N on O's site near the interface of amorphous SiO2 on β-Ga2O3(-201), 3.1 Å deep, β-Ga$_2$O$_3$ side of interface 1; r2SCAN (remark: one site in one model; shallow levels aren't counted); stable charge with the Fermi level at the VBM of β-Ga$_2$O$_3$: 1 e; stable charge state q for E$_F$ at conduction-band minimum of β-Ga$_2$O$_3$: -1 e